Simulation summary

1. zinc-blende GaP, biaxially strained by -1% in the (111) plane: PBE+D3(BJ) strain-induced change in total energy 2.574 meV atom⁻¹, avg. in-plane stress (+ = tension) -2.071 GPa